GGA-PBE predicts that Nd3Mg (Pm-3m) (remark: 4f moments left out) has a net magnetization of 0.00 μB per atom.